First-principles data

Crystal  Case  Theory  Remark  r(O-H) [Å]  r(O-Ti) [Å]  O–Zr bond length to the adsorbate [Å]
hydroxylated (001) face of anatase-phase TiO2 bearing 4.7 terminal OH groups per square nanometer  surface O atom (bonded to H and Ti, and to Zr of the adsorbate; 0.4 Å above the adsorbate-free surface's top heavy atom) beside intact adsorbed ZrCl4, at a coverage of 0.78/nm²  r2SCAN+rVV10  the real surface's full reconstruction is left out  0.96  2.01  2.12